DFT results

Compound & System & Theory & Average bond length of Zn in the domain interior [Å] & Zn mean bond length (domain wall) [Å] & Mean Zn bond length at the transition state for domain-wall motion [Å] \\
\hline
(11-20)-plane 180° domain wall of wz-ZnO & the armchair inversion boundary, at +4% biaxial strain across the polar axis & r2SCAN+rVV10 & 1.996 & 1.998 & 2.011 \\